When thermal ALD of PtSi on Si-terminated PtSi(011) (axes b < a < c) from Pt(MeCp)(CH3)3, then SiH3CH3 (doses: 10 Pa for 2 s then 100 Pa for 10 s, with 5 s purges) is calculated with a mean-field microkinetic model on r2SCAN+rVV10//rev-vdW-DF2 (worse than guessing on published processes) (remark: this model missed its lab check; growth from the precursor alone may be false; the model has no sink for the precursor's carbon, so any that stays limits growth; saturation is unsure, as dense layers rebuild the surface; no growth of PtSi, with solid SiC favoured; that may be false, as this functional puts deposition too far uphill), the net growth per cycle (GPC) of Pt at 200 °C is 0.00 atoms/nm², the net growth per cycle (GPC) of Si at 200 °C is 0.00 atoms/nm², the net growth per cycle (GPC) of Pt at 300 °C is 0.00 atoms/nm² and the net growth per cycle (GPC) of Si at 300 °C is 0.00 atoms/nm².